Relaxed structures from a DFT study of these cases:
- HfCl4 adsorbed on a full inhibitor layer of butanethiol (bound by BuSH + NH2* → C4H9S* + NH3; 3.8 per nm²) on aminated monoclinic HfO2(001), with 3.8 bridging NH2 and 3.8 bridging OH per nm²
- the reaction O-H* + HfCl4 → O-HfCl3* + HCl at a full inhibitor layer of butanethiol (bound by BuSH + NH2* → C4H9S* + NH3; 3.8 per nm²) on aminated monoclinic HfO2(001), with 3.8 bridging NH2 and 3.8 bridging OH per nm²
- the reaction [C4H9S]* + HfCl4 → Cl* + [C4H9S]HfCl3 at a full inhibitor layer of butanethiol (bound by BuSH + NH2* → C4H9S* + NH3; 3.8 per nm²) on aminated monoclinic HfO2(001), with 3.8 bridging NH2 and 3.8 bridging OH per nm²
- HfCl4 adsorbed on a full inhibitor layer of butanethiol (bound by BuSH + NH2* → C4H9S* + NH3; 3.8 per nm²), less one molecule per cell, on aminated monoclinic HfO2(001), with 3.8 bridging NH2 and 3.8 bridging OH per nm²
- the reaction N-H* + HfCl4 → N-HfCl3* + HCl at a full inhibitor layer of butanethiol (bound by BuSH + NH2* → C4H9S* + NH3; 3.8 per nm²), less one molecule per cell, on aminated monoclinic HfO2(001), with 3.8 bridging NH2 and 3.8 bridging OH per nm²
- the reaction O-H* + HfCl4 → O-HfCl3* + HCl at a full inhibitor layer of butanethiol (bound by BuSH + NH2* → C4H9S* + NH3; 3.8 per nm²), less one molecule per cell, on aminated monoclinic HfO2(001), with 3.8 bridging NH2 and 3.8 bridging OH per nm²
- the reaction [C4H9S]* + HfCl4 → Cl* + [C4H9S]HfCl3 at a full inhibitor layer of butanethiol (bound by BuSH + NH2* → C4H9S* + NH3; 3.8 per nm²), less one molecule per cell, on aminated monoclinic HfO2(001), with 3.8 bridging NH2 and 3.8 bridging OH per nm²

They can include metastable forms and reference structures, such as a clean host or a free molecule. Learned potentials proposed many of the starting structures, and made any amorphous part.

A slab (C12Cl3H44Hf33N5O64S3), relaxed in r2SCAN+rVV10 with the first 40 atoms held:
164
Lattice="10.179 0 0 0 10.3684 0 0 0 30" pbc="T T F"
H 9.373 1.047 6
H 4.284 1.05 6.001
H 4.287 6.232 6
H 9.374 6.232 6.001
H 3.098 2.048 6.49
H 8.188 2.046 6.488
H 3.101 7.231 6.486
H 8.187 7.23 6.488
N 3.767 1.36 6.815
N 8.857 1.359 6.814
N 3.769 6.543 6.813
N 8.856 6.543 6.814
O 4.429 3.962 7.258
O 9.518 3.962 7.258
O 4.428 9.146 7.258
O 9.518 9.146 7.258
H 0.518 0.019 7.366
H 5.608 0.019 7.365
H 0.519 5.203 7.365
H 5.607 5.203 7.37
O 1.145 0.739 7.639
O 6.234 0.739 7.64
O 1.146 5.925 7.638
O 6.234 5.923 7.642
Hf 2.993 4.974 8.156
Hf 8.082 4.974 8.157
Hf 2.992 10.159 8.157
Hf 8.082 10.158 8.157
Hf 5.071 2.413 8.383
Hf 10.161 2.412 8.382
Hf 5.071 7.597 8.383
Hf 10.16 7.596 8.383
O 1.775 3.385 8.637
O 6.864 3.384 8.637
O 1.775 8.568 8.637
O 6.864 8.569 8.637
O 3.574 1.24 9.471
O 8.664 1.239 9.47
O 3.574 6.424 9.47
O 8.663 6.423 9.471
O 4.04 3.897 9.768
O 9.127 3.89 9.776
O 4.037 9.084 9.783
O 9.132 9.083 9.776
O 0.789 1.685 10.323
O 5.86 1.704 10.345
O 0.785 6.871 10.317
O 5.868 6.891 10.334
Hf 2.469 2.772 10.653
Hf 7.552 2.776 10.661
Hf 2.457 7.967 10.657
Hf 7.551 7.972 10.659
Hf 4.702 0.219 11.125
Hf 9.792 0.227 11.11
Hf 4.707 5.405 11.097
Hf 9.784 5.406 11.1
O 1.313 4.281 11.365
O 6.43 4.32 11.353
O 1.329 9.499 11.377
O 6.425 9.512 11.356
O 8.231 1.341 12.039
O 3.142 6.526 12.022
O 8.216 6.522 12.04
O 3.123 1.342 12.083
O 3.629 3.838 12.314
O 8.718 9.037 12.337
O 8.718 3.849 12.358
O 3.621 9.042 12.353
O 5.414 0.834 13.046
O 0.358 0.891 13.023
O 5.417 6.022 13.017
O 0.355 6.059 12.962
Hf 2.067 4.961 13.243
Hf 7.131 4.927 13.289
Hf 2.05 10.136 13.297
Hf 7.17 10.149 13.286
Hf 4.275 2.402 13.716
Hf 9.387 2.411 13.734
Hf 9.359 7.55 13.683
Hf 4.308 7.59 13.697
O 6.014 3.38 13.968
O 0.912 8.609 13.968
O 6.041 8.61 13.971
O 0.885 3.523 14.097
O 7.865 1.276 14.587
O 7.798 6.439 14.592
O 2.734 6.454 14.553
O 2.682 1.276 14.713
O 3.195 3.94 14.871
O 8.27 3.923 14.973
O 3.203 9.124 14.964
O 8.31 9.11 14.952
O 10.076 6.878 15.617
O 4.937 1.811 15.745
O 4.979 7.042 15.692
O 10.11 1.835 15.774
Hf 1.579 7.969 15.943
Hf 6.781 2.672 15.976
Hf 1.685 2.831 15.988
Hf 6.777 7.938 15.954
Hf 3.813 0.207 16.237
Hf 3.751 5.463 16.161
Hf 9.042 0.148 16.263
Hf 8.855 5.388 16.262
O 5.627 4.479 16.469
O 0.591 9.54 16.583
O 5.655 9.67 16.556
O 0.547 4.455 16.77
H 6.311 0.022 16.878
H 6.198 5.146 16.916
O 7.387 1.107 17.026
H 1.159 5.183 17.067
O 7.398 6.431 17.084
O 2.322 6.468 17.092
O 2.391 1.303 17.379
N 3.062 3.887 17.492
H 3.846 3.299 17.758
S 7.856 3.829 18.131
H 9.551 7.065 18.053
H 4.879 7.464 18.069
S 3.097 9.025 18.184
S 8.168 9.056 18.182
H 2.606 4.159 18.356
H 8.517 1.642 18.827
C 9.426 7.879 18.776
H 0.193 8.419 18.814
C 4.458 8.04 18.897
H 9.841 2.829 19.058
C 8.772 2.646 19.169
H 5.224 8.746 19.223
Hf 2.612 0.959 19.324
Cl 4.927 1.225 19.581
H 3.254 6.423 19.632
H 5.724 5.823 19.701
H 0.027 5.47 19.991
C 4.017 7.11 20.011
H 8.138 6.765 20.085
C 9.089 7.304 20.136
Cl 1.944 2.993 20.372
C 5.224 6.332 20.536
H 0.985 6.857 20.481
C 8.301 2.848 20.606
H 7.206 2.878 20.603
C 0.015 6.369 20.621
H 3.556 7.684 20.821
H 8.961 8.129 20.845
H 5.954 7.044 20.935
Cl 1.37 10.02 20.855
H 8.635 3.826 20.966
H 8.467 0.778 21.159
H 4.174 4.557 21.207
H 9.852 1.747 21.62
C 8.762 1.755 21.561
C 4.853 5.315 21.604
H 5.739 4.802 21.981
C 10.029 5.985 22.085
H 9.039 5.563 22.275
H 0.593 5.246 22.392
H 4.356 5.795 22.451
H 10.138 6.863 22.726
H 7.079 1.933 22.919
C 8.172 1.947 22.952
H 8.477 2.907 23.376
H 8.497 1.163 23.637

A slab (C12H45Hf32N5O64S3), relaxed in r2SCAN+rVV10 with the first 40 atoms held:
161
Lattice="10.179 0 0 0 10.3684 0 0 0 30" pbc="T T F"
H 9.373 1.047 6
H 4.284 1.05 6.001
H 4.287 6.232 6
H 9.374 6.232 6.001
H 3.098 2.048 6.49
H 8.188 2.046 6.488
H 3.101 7.231 6.486
H 8.187 7.23 6.488
N 3.767 1.36 6.815
N 8.857 1.359 6.814
N 3.769 6.543 6.813
N 8.856 6.543 6.814
O 4.429 3.962 7.258
O 9.518 3.962 7.258
O 4.428 9.146 7.258
O 9.518 9.146 7.258
H 0.518 0.019 7.366
H 5.608 0.019 7.365
H 0.519 5.203 7.365
H 5.607 5.203 7.37
O 1.145 0.739 7.639
O 6.234 0.739 7.64
O 1.146 5.925 7.638
O 6.234 5.923 7.642
Hf 2.993 4.974 8.156
Hf 8.082 4.974 8.157
Hf 2.992 10.159 8.157
Hf 8.082 10.158 8.157
Hf 5.071 2.413 8.383
Hf 10.161 2.412 8.382
Hf 5.071 7.597 8.383
Hf 10.16 7.596 8.383
O 1.775 3.385 8.637
O 6.864 3.384 8.637
O 1.775 8.568 8.637
O 6.864 8.569 8.637
O 3.574 1.24 9.471
O 8.664 1.239 9.47
O 3.574 6.424 9.47
O 8.663 6.423 9.471
O 4.04 3.896 9.771
O 9.127 3.895 9.78
O 4.036 9.081 9.782
O 9.129 9.081 9.78
O 0.786 1.688 10.325
O 5.869 1.696 10.334
O 0.784 6.874 10.324
O 5.871 6.881 10.329
Hf 2.465 2.777 10.653
Hf 7.552 2.778 10.66
Hf 2.459 7.964 10.658
Hf 7.551 7.966 10.659
Hf 4.701 0.223 11.113
Hf 9.79 0.227 11.111
Hf 4.703 5.406 11.103
Hf 9.784 5.411 11.107
O 1.319 4.301 11.364
O 6.419 4.308 11.367
O 1.32 9.484 11.378
O 6.42 9.498 11.365
O 3.134 1.341 12.045
O 8.224 1.342 12.047
O 3.135 6.525 12.041
O 8.22 6.527 12.041
O 3.627 3.845 12.324
O 8.714 3.855 12.358
O 3.621 9.039 12.355
O 8.717 9.039 12.351
O 0.35 0.878 13.008
O 5.431 0.86 13.022
O 5.428 6.04 13.006
O 0.349 6.066 12.998
Hf 2.055 4.95 13.262
Hf 7.146 4.95 13.284
Hf 2.056 10.134 13.288
Hf 7.149 10.136 13.285
Hf 4.289 2.402 13.702
Hf 9.379 2.397 13.722
Hf 4.288 7.574 13.709
Hf 9.383 7.586 13.71
O 6.005 3.442 14.02
O 0.893 3.475 14.03
O 0.904 8.649 14.042
O 6.008 8.618 13.993
O 2.731 1.274 14.603
O 7.813 1.274 14.609
O 2.704 6.457 14.602
O 7.828 6.46 14.593
O 3.198 3.934 14.891
O 8.274 3.937 14.982
O 3.189 9.113 14.978
O 8.284 9.121 14.965
O 4.952 1.831 15.749
O 10.072 1.792 15.711
O 4.976 6.968 15.671
O 10.073 6.978 15.716
Hf 6.753 2.739 15.994
Hf 1.694 2.755 15.976
Hf 1.676 7.92 15.999
Hf 6.753 7.914 15.959
Hf 8.89 0.223 16.25
Hf 3.763 5.383 16.213
Hf 3.784 0.23 16.251
Hf 8.884 5.408 16.253
O 5.626 4.448 16.648
O 5.657 9.657 16.565
O 0.557 4.449 16.667
O 0.568 9.625 16.674
H 1.174 5.159 16.99
H 6.239 5.17 16.966
H 1.169 10.333 17.037
H 6.253 10.345 16.964
O 2.3 1.224 17.113
O 7.401 1.22 17.103
O 2.318 6.396 17.118
O 7.355 6.378 17.069
N 3.003 3.818 17.555
H 3.67 3.134 17.893
H 4.749 7.362 17.879
H 9.713 2.105 18.073
H 9.946 7.539 18.149
S 8.081 3.894 18.19
S 8.037 9.036 18.15
S 3.063 9.061 18.208
H 2.477 4.124 18.366
C 4.392 7.926 18.742
C 9.336 2.754 18.866
C 9.162 7.801 18.866
H 8.554 6.911 19.049
H 5.226 8.55 19.069
H 10.176 3.376 19.19
H 5.438 5.476 19.304
H 3.099 6.397 19.495
H 7.92 1.368 19.675
C 3.968 6.966 19.838
H 0.297 9.13 19.927
C 8.786 1.937 20.024
C 5.095 6.003 20.203
H 1.119 6.779 20.17
C 9.793 8.304 20.152
H 9.547 1.198 20.305
H 5.962 6.57 20.56
H 3.651 7.528 20.722
H 9.012 8.702 20.808
H 7.706 3.547 20.946
H 3.825 4.386 20.889
C 0.373 7.188 20.86
H 9.859 6.369 21.088
C 8.416 2.769 21.245
C 4.664 4.987 21.251
H 5.475 4.303 21.506
H 9.307 3.291 21.615
H 1.741 8.49 21.917
H 6.914 1.406 22.001
C 1.054 7.668 22.133
H 4.34 5.482 22.17
C 7.814 1.916 22.353
H 1.625 6.869 22.61
H 8.518 1.147 22.684
H 0.319 8.032 22.855
H 7.541 2.515 23.222

A slab (C12Cl3H44Hf33N5O64S3), relaxed in r2SCAN+rVV10 with the first 40 atoms held:
164
Lattice="10.179 0 0 0 10.3684 0 0 0 30" pbc="T T F"
H 9.373 1.047 6
H 4.284 1.05 6.001
H 4.287 6.232 6
H 9.374 6.232 6.001
H 3.098 2.048 6.49
H 8.188 2.046 6.488
H 3.101 7.231 6.486
H 8.187 7.23 6.488
N 3.767 1.36 6.815
N 8.857 1.359 6.814
N 3.769 6.543 6.813
N 8.856 6.543 6.814
O 4.429 3.962 7.258
O 9.518 3.962 7.258
O 4.428 9.146 7.258
O 9.518 9.146 7.258
H 0.518 0.019 7.366
H 5.608 0.019 7.365
H 0.519 5.203 7.365
H 5.607 5.203 7.37
O 1.145 0.739 7.639
O 6.234 0.739 7.64
O 1.146 5.925 7.638
O 6.234 5.923 7.642
Hf 2.993 4.974 8.156
Hf 8.082 4.974 8.157
Hf 2.992 10.159 8.157
Hf 8.082 10.158 8.157
Hf 5.071 2.413 8.383
Hf 10.161 2.412 8.382
Hf 5.071 7.597 8.383
Hf 10.16 7.596 8.383
O 1.775 3.385 8.637
O 6.864 3.384 8.637
O 1.775 8.568 8.637
O 6.864 8.569 8.637
O 3.574 1.24 9.471
O 8.664 1.239 9.47
O 3.574 6.424 9.47
O 8.663 6.423 9.471
O 4.036 3.894 9.776
O 9.126 3.895 9.78
O 4.035 9.081 9.783
O 9.13 9.08 9.78
O 0.792 1.682 10.322
O 5.869 1.694 10.324
O 0.787 6.87 10.316
O 5.874 6.875 10.325
Hf 2.464 2.778 10.66
Hf 7.552 2.774 10.655
Hf 2.457 7.968 10.661
Hf 7.55 7.967 10.658
Hf 4.7 0.226 11.113
Hf 9.794 0.226 11.113
Hf 4.701 5.407 11.103
Hf 9.783 5.416 11.105
O 1.31 4.292 11.37
O 6.409 4.292 11.374
O 1.314 9.474 11.399
O 6.418 9.501 11.354
O 8.232 1.345 12.037
O 3.134 6.529 12.037
O 8.22 6.528 12.041
O 3.124 1.341 12.072
O 3.619 3.846 12.34
O 8.717 9.044 12.348
O 8.714 3.858 12.357
O 3.618 9.045 12.359
O 0.361 0.899 13.008
O 5.444 0.882 12.997
O 5.428 6.047 12.993
O 0.365 6.091 12.978
Hf 7.131 4.939 13.28
Hf 2.058 4.958 13.257
Hf 2.062 10.145 13.309
Hf 7.152 10.138 13.276
Hf 4.275 2.379 13.728
Hf 9.386 2.41 13.719
Hf 4.295 7.577 13.708
Hf 9.374 7.581 13.712
O 6.008 8.616 13.967
O 0.893 3.504 14.056
O 5.949 3.489 14.06
O 0.874 8.697 14.075
O 7.842 1.274 14.578
O 2.714 6.449 14.595
O 7.799 6.455 14.584
O 2.695 1.266 14.692
O 3.192 3.924 14.932
O 8.247 3.926 14.966
O 3.209 9.119 14.976
O 8.282 9.112 14.957
O 4.999 1.737 15.657
O 10.108 1.797 15.731
O 4.969 6.947 15.681
O 10.07 6.955 15.671
Hf 6.762 2.708 15.983
Hf 1.661 2.835 16.002
Hf 1.683 7.902 15.962
Hf 6.743 7.913 15.951
Hf 8.938 0.208 16.226
Hf 3.751 5.373 16.241
Hf 8.809 5.441 16.24
Hf 3.812 0.219 16.297
O 5.663 9.637 16.521
O 0.447 4.464 16.644
O 5.516 4.312 16.741
O 0.62 9.604 16.704
H 1.071 5.176 16.939
H 6.264 10.306 16.937
O 7.46 1.193 17.046
O 2.268 6.376 17.081
O 7.42 6.506 17.107
O 2.505 1.42 17.292
N 2.788 3.908 17.65
H 5.879 4.553 17.612
H 0.871 9.788 17.623
S 7.931 3.915 18.137
H 9.948 7.525 18.119
S 2.995 8.944 18.144
H 2.331 4.624 18.219
S 8.143 9.146 18.209
H 9.296 1.948 18.441
H 4.198 6.876 18.401
H 5.28 8.294 18.378
C 4.347 7.895 18.778
Cl 5.156 1.122 18.859
C 9.214 7.832 18.873
Hf 3.189 2.43 19.004
C 9.051 2.818 19.053
H 8.558 6.98 19.061
H 9.966 3.387 19.234
H 1.361 6.845 19.974
H 0.39 9.114 19.974
H 7.422 1.947 20.135
H 5.947 6.322 20.179
C 9.923 8.246 20.15
C 4.43 7.85 20.294
Cl 1.551 1.546 20.436
C 8.396 2.391 20.359
H 6.567 7.946 20.423
Cl 4.132 4.053 20.498
C 0.578 7.093 20.702
H 3.607 7.252 20.693
C 5.771 7.257 20.725
H 4.323 8.861 20.702
H 9.007 1.598 20.801
H 10.123 6.201 20.791
H 7.693 4.356 20.883
H 9.177 8.559 20.89
C 8.236 3.531 21.358
H 9.23 3.915 21.619
H 1.812 8.323 21.99
C 1.199 7.421 22.052
C 5.837 6.993 22.221
H 6.491 2.747 22.368
H 1.832 6.607 22.409
H 5.089 6.254 22.519
H 6.817 6.609 22.513
C 7.497 3.095 22.615
H 0.424 7.597 22.801
H 5.652 7.907 22.79
H 8.022 2.28 23.119
H 7.397 3.919 23.324

A slab (C12H45Hf32N5O64S3), relaxed in r2SCAN+rVV10 with the first 40 atoms held:
161
Lattice="10.179 0 0 0 10.3684 0 0 0 30" pbc="T T F"
H 9.373 1.047 6
H 4.284 1.05 6.001
H 4.287 6.232 6
H 9.374 6.232 6.001
H 3.098 2.048 6.49
H 8.188 2.046 6.488
H 3.101 7.231 6.486
H 8.187 7.23 6.488
N 3.767 1.36 6.815
N 8.857 1.359 6.814
N 3.769 6.543 6.813
N 8.856 6.543 6.814
O 4.429 3.962 7.258
O 9.518 3.962 7.258
O 4.428 9.146 7.258
O 9.518 9.146 7.258
H 0.518 0.019 7.366
H 5.608 0.019 7.365
H 0.519 5.203 7.365
H 5.607 5.203 7.37
O 1.145 0.739 7.639
O 6.234 0.739 7.64
O 1.146 5.925 7.638
O 6.234 5.923 7.642
Hf 2.993 4.974 8.156
Hf 8.082 4.974 8.157
Hf 2.992 10.159 8.157
Hf 8.082 10.158 8.157
Hf 5.071 2.413 8.383
Hf 10.161 2.412 8.382
Hf 5.071 7.597 8.383
Hf 10.16 7.596 8.383
O 1.775 3.385 8.637
O 6.864 3.384 8.637
O 1.775 8.568 8.637
O 6.864 8.569 8.637
O 3.574 1.24 9.471
O 8.664 1.239 9.47
O 3.574 6.424 9.47
O 8.663 6.423 9.471
O 4.042 3.896 9.769
O 9.128 3.897 9.776
O 4.038 9.081 9.781
O 9.127 9.08 9.781
O 0.781 1.694 10.33
O 5.871 1.692 10.33
O 0.779 6.882 10.33
O 5.872 6.878 10.325
Hf 2.463 2.781 10.653
Hf 7.553 2.777 10.657
Hf 2.462 7.961 10.66
Hf 7.549 7.963 10.66
Hf 4.702 0.222 11.112
Hf 9.79 0.224 11.11
Hf 4.701 5.406 11.104
Hf 9.786 5.41 11.108
O 1.327 4.318 11.353
O 6.417 4.305 11.366
O 1.327 9.486 11.371
O 6.418 9.491 11.372
O 3.134 1.338 12.041
O 8.226 1.34 12.041
O 3.134 6.523 12.046
O 8.22 6.527 12.047
O 3.625 3.847 12.318
O 8.715 3.851 12.34
O 3.628 9.032 12.358
O 8.716 9.037 12.358
O 0.341 0.854 13.012
O 5.435 0.863 13.017
O 5.433 6.047 13.002
O 0.336 6.052 13.021
Hf 2.057 4.951 13.267
Hf 7.151 4.954 13.274
Hf 2.057 10.128 13.282
Hf 7.145 10.131 13.29
Hf 4.278 2.399 13.693
Hf 9.384 2.397 13.704
Hf 4.295 7.572 13.721
Hf 9.383 7.595 13.72
O 0.927 3.423 13.973
O 5.992 3.455 14.016
O 0.915 8.634 14.032
O 6.012 8.617 14.014
O 2.725 1.265 14.594
O 7.817 1.283 14.592
O 2.717 6.453 14.611
O 7.818 6.468 14.609
O 3.21 3.934 14.886
O 8.278 3.948 14.939
O 3.19 9.107 14.98
O 8.281 9.133 14.986
O 4.939 1.829 15.72
O 10.051 1.815 15.721
O 5.005 6.935 15.693
O 10.06 7.022 15.735
Hf 6.75 2.73 15.946
Hf 1.693 2.746 15.953
Hf 1.674 7.932 16.003
Hf 6.761 7.908 15.997
Hf 3.789 0.227 16.246
Hf 3.772 5.37 16.227
Hf 8.888 5.427 16.221
Hf 8.869 0.246 16.266
O 0.616 4.509 16.488
O 5.627 9.616 16.583
O 5.646 4.409 16.72
O 0.553 9.64 16.657
H 1.206 5.203 16.887
H 6.241 10.35 16.913
O 7.267 1.149 17.041
H 6.274 5.115 17.032
H 1.154 10.348 17.019
O 2.303 1.224 17.103
O 2.336 6.409 17.117
O 7.416 6.382 17.131
N 2.97 3.814 17.555
H 3.605 3.114 17.922
S 8.456 3.599 17.972
H 4.625 7.291 17.984
S 3.022 9.089 18.207
S 8.012 9.099 18.18
H 2.416 4.133 18.344
H 9.956 7.632 18.341
C 4.257 7.897 18.816
C 9.189 8.004 19.027
H 6.422 3.485 19.249
H 5.111 8.47 19.183
H 7.157 5.094 19.311
C 7.365 4.024 19.371
H 4.828 5.288 19.37
H 8.607 7.149 19.379
H 2.723 6.596 19.522
H 0.359 9.492 19.77
C 3.665 7.007 19.895
H 10.086 3.941 20.187
C 9.825 8.77 20.181
C 4.587 5.859 20.275
H 5.54 6.251 20.65
C 8.022 3.658 20.695
H 9.267 5.401 20.691
H 1.01 7.176 20.669
H 9.05 9.351 20.693
H 8.135 2.57 20.756
H 3.426 7.61 20.776
C 9.369 4.335 20.914
H 3.018 4.516 20.93
C 0.349 7.872 21.192
C 3.96 4.929 21.304
H 7.332 3.951 21.497
H 4.614 4.09 21.547
H 9.785 7.258 21.712
H 1.898 9.293 21.707
H 3.737 5.462 22.232
C 1.145 8.68 22.208
C 9.91 4.154 22.323
H 0.701 4.641 22.441
H 10.038 3.096 22.563
H 0.492 9.352 22.769
H 1.655 8.034 22.926
H 9.232 4.581 23.067

A slab (C12Cl4H45Hf33N5O64S3), relaxed in r2SCAN+rVV10 with the first 40 atoms held:
166
Lattice="10.179 0 0 0 10.3684 0 0 0 30" pbc="T T F"
H 9.373 1.047 6
H 4.284 1.05 6.001
H 4.287 6.232 6
H 9.374 6.232 6.001
H 3.098 2.048 6.49
H 8.188 2.046 6.488
H 3.101 7.231 6.486
H 8.187 7.23 6.488
N 3.767 1.36 6.815
N 8.857 1.359 6.814
N 3.769 6.543 6.813
N 8.856 6.543 6.814
O 4.429 3.962 7.258
O 9.518 3.962 7.258
O 4.428 9.146 7.258
O 9.518 9.146 7.258
H 0.518 0.019 7.366
H 5.608 0.019 7.365
H 0.519 5.203 7.365
H 5.607 5.203 7.37
O 1.145 0.739 7.639
O 6.234 0.739 7.64
O 1.146 5.925 7.638
O 6.234 5.923 7.642
Hf 2.993 4.974 8.156
Hf 8.082 4.974 8.157
Hf 2.992 10.159 8.157
Hf 8.082 10.158 8.157
Hf 5.071 2.413 8.383
Hf 10.161 2.412 8.382
Hf 5.071 7.597 8.383
Hf 10.16 7.596 8.383
O 1.775 3.385 8.637
O 6.864 3.384 8.637
O 1.775 8.568 8.637
O 6.864 8.569 8.637
O 3.574 1.24 9.471
O 8.664 1.239 9.47
O 3.574 6.424 9.47
O 8.663 6.423 9.471
O 4.042 3.896 9.769
O 9.123 3.894 9.787
O 4.037 9.073 9.783
O 9.124 9.079 9.791
O 0.785 1.686 10.319
O 5.885 1.675 10.305
O 0.785 6.872 10.317
O 5.883 6.866 10.307
Hf 2.459 2.783 10.646
Hf 7.548 2.776 10.661
Hf 2.456 7.966 10.664
Hf 7.55 7.96 10.664
Hf 4.711 0.218 11.103
Hf 9.794 0.228 11.118
Hf 4.701 5.416 11.099
Hf 9.782 5.417 11.113
O 1.308 4.298 11.366
O 6.406 4.293 11.379
O 1.323 9.485 11.383
O 6.411 9.462 11.396
O 3.136 1.335 12.032
O 3.143 6.533 12.039
O 8.231 1.351 12.055
O 8.217 6.533 12.059
O 3.611 3.856 12.313
O 8.707 3.873 12.377
O 3.632 9.049 12.374
O 8.717 9.048 12.39
O 5.476 0.907 12.947
O 0.361 0.89 12.999
O 0.358 6.086 12.984
O 5.462 6.1 12.974
Hf 2.058 4.962 13.261
Hf 7.136 4.955 13.287
Hf 2.056 10.127 13.31
Hf 7.157 10.143 13.305
Hf 4.238 2.36 13.654
Hf 9.396 2.405 13.726
Hf 4.308 7.59 13.731
Hf 9.384 7.58 13.743
O 0.881 3.523 14.046
O 5.936 3.49 14.021
O 0.917 8.623 14.028
O 5.983 8.708 14.099
O 2.71 1.275 14.593
O 7.817 1.266 14.638
O 7.811 6.437 14.633
O 2.748 6.455 14.594
O 3.21 3.913 14.905
O 8.223 3.906 15.022
O 3.206 9.114 15.009
O 8.312 9.118 15.053
O 5.022 1.645 15.536
O 10.103 1.806 15.643
O 5.049 6.896 15.66
O 10.095 6.909 15.693
Hf 6.652 2.709 15.882
Hf 1.691 2.778 16.007
Hf 1.691 7.888 15.98
Hf 6.776 7.909 16.005
Hf 3.78 5.364 16.224
Hf 3.806 0.222 16.329
Hf 8.963 0.299 16.304
Hf 8.845 5.406 16.285
O 0.586 9.61 16.568
O 0.476 4.426 16.739
O 5.639 4.359 16.684
O 5.602 9.473 16.799
H 1.119 5.133 17.013
O 2.344 1.244 17.087
O 2.303 6.346 17.076
H 1.136 10.258 17.069
O 7.496 1.395 17.159
O 7.595 6.579 17.196
H 6.081 4.583 17.541
N 2.953 3.859 17.57
H 5.755 9.561 17.753
H 3.584 3.164 17.96
H 4.559 7.19 18.039
S 2.923 8.976 18.188
S 8.057 9.222 18.278
H 2.408 4.201 18.354
S 7.905 3.896 18.461
Cl 9.987 1.319 18.722
Cl 5.088 1.755 18.653
H 0.17 8.795 18.748
C 4.126 7.777 18.857
H 9.596 5.49 19.127
H 9.312 7.413 19.149
C 9.429 8.491 19.243
Hf 7.49 1.272 19.297
H 4.938 8.357 19.306
H 4.895 5.264 19.458
H 2.606 6.406 19.512
C 8.956 4.785 19.669
C 3.517 6.865 19.908
H 9.609 4.023 20.097
C 4.51 5.794 20.342
H 7.691 6.398 20.327
C 8.109 5.467 20.73
C 9.453 8.925 20.701
H 5.378 6.281 20.796
H 3.224 7.466 20.773
H 1.372 9.342 20.775
H 9.224 9.99 20.794
Cl 6.269 10.096 20.752
H 3.07 4.253 20.859
H 7.259 4.821 20.954
H 0.981 7.677 21.133
C 3.914 4.782 21.309
H 8.681 8.405 21.271
C 0.656 8.708 21.307
Cl 8.153 2.249 21.37
H 4.65 4.032 21.604
H 9.711 6.393 21.853
C 8.866 5.721 22.028
H 3.551 5.273 22.215
H 9.29 4.773 22.373
H 7.498 7.236 22.786
C 0.675 9.022 22.796
H 0.358 10.052 22.975
C 7.949 6.292 23.102
H 1.675 8.901 23.215
H 7.136 5.594 23.319
H 10.175 8.368 23.346
H 8.487 6.474 24.034
